First-principles data

1. RbTlBi₂S₄ (R-3m, No. 166): r2SCAN meta-GGA greatest mass of either carrier in any direction 16.92 mₑ